DFT results

We ran r²SCAN, harmonic on TaVO5 (Cmcm, no. 63) and found that its lowest optical phonon at Γ (negative if imaginary) by r2SCAN is 22 cm⁻¹, its highest phonon at Γ without the LO shift by r2SCAN is 1063 cm⁻¹, its lowest phonon among the waves that double the cell (negative if imaginary) by r2SCAN is -11 cm⁻¹ and its top of the phonon spectrum by r2SCAN is 1071 cm⁻¹.
When gadolinium(III) fluoride (Fm-3m, no. 225) is calculated with harmonic phonons (r²SCAN, with PBEsol's Born charges), the lowest optical phonon at Γ (negative if imaginary) by r2SCAN is 37 cm⁻¹, the highest phonon at Γ without the LO shift by r2SCAN is 390 cm⁻¹, the lowest phonon among the waves that double the cell (negative if imaginary) by r2SCAN is -147 cm⁻¹, the most imaginary phonon (negative, or 0 if there is none) by r2SCAN is -147 cm⁻¹ and the top of the phonon spectrum by r2SCAN is 481 cm⁻¹.
When LaZrTaO6 (P321, no. 150) is calculated with r²SCAN, harmonic, the lowest optical phonon at Γ (negative if imaginary) by r2SCAN is 57 cm⁻¹, the highest phonon at Γ without the LO shift by r2SCAN is 789 cm⁻¹, the lowest phonon among the waves that double the cell (negative if imaginary) by r2SCAN is 28 cm⁻¹, the most imaginary phonon (negative, or 0 if there is none) by r2SCAN is 0 cm⁻¹, the top of the phonon spectrum by r2SCAN is 796 cm⁻¹ and the mean phonon frequency by r2SCAN is 340 cm⁻¹.
We ran r²SCAN, harmonic on Cs8Hf4AsF21 (P3m1, no. 156) and found that its lowest optical phonon at Γ (negative if imaginary) by r2SCAN is 26 cm⁻¹, its highest phonon at Γ without the LO shift by r2SCAN is 579 cm⁻¹, its lowest phonon among the waves that double the cell (negative if imaginary) by r2SCAN is 18 cm⁻¹, its most imaginary phonon (negative, or 0 if there is none) by r2SCAN is 0 cm⁻¹, its top of the phonon spectrum by r2SCAN is 580 cm⁻¹ and its mean phonon frequency by r2SCAN is 193 cm⁻¹.
We ran r²SCAN+rVV10, harmonic on AsTe (Fm-3m, no. 225) and found that its lowest optical phonon at Γ (negative if imaginary) by r2SCAN is 148 cm⁻¹, its highest phonon at Γ without the LO shift by r2SCAN is 148 cm⁻¹, its lowest phonon among the waves that double the cell (negative if imaginary) by r2SCAN is 36 cm⁻¹, its most imaginary phonon (negative, or 0 if there is none) by r2SCAN is 0 cm⁻¹, its top of the phonon spectrum by r2SCAN is 162 cm⁻¹ and its mean phonon frequency by r2SCAN is 96 cm⁻¹.